Computed values

PBEsol run on OH-terminated α-cristobalite SiO2(101) with 4.9 single Si-OH groups per nm², band of the O-H stretch of weakly hydrogen-bonded OH bonded to Si (the higher in wavenumber of 2 such; 2 modes per cell) at the reacting site before the step O-SiMe3* + AlCl3 → O-AlCl2* + SiMe3Cl (earlier: SiMe3(NMe2) binds at O-H and loses NMe2 as HNMe2), cell area 1.6 nm² finished: mean length of the bonds involved in the stretch = 0.980 Å